formula & symmetry & system & functional & remark & result \\
\hline
Pt2CuHg & Fm-3m & - & LDA & - & D(E) averaged from about 0.2 eV below to about 0.2 eV above EF 0.259 states/eV per atom; ⟨vF⟩ 7.666 10⁵ m/s \\
InGa2P2Sb & P3m1 & - & PBEsol & - & V/N 24 A^3/atom \\
InSc3O6 & Cm & - & PBE & - & V/N 13 A^3/atom \\
HfTi3O8 & C222 & - & mBJ & - & CBM effective mass 0.98 mₑ \\
SnGeS3Se & Ima2 & under biaxial strain of +3% in the (001) plane & PBE0 & - & computed energy band gap 1.4 eV \\
Pd3Bi2Te2 & R-3m & - & PBEsol & - & V/N 22 A^3/atom \\
GaAlSe3 & Imma & - & PET-OMat-S (machine-learned potential) & - & lowest zone-centre optic mode frequency (negative when imaginary) -142.5 1/cm \\
In2AlAsSb2 & P3m1 & biaxially strained by +1.6% in the (0001) plane, cell otherwise fixed & r2SCAN+SOC & doubtful & D(E) averaged from about 0.2 eV below to about 0.2 eV above EF 0.027 states/eV per atom \\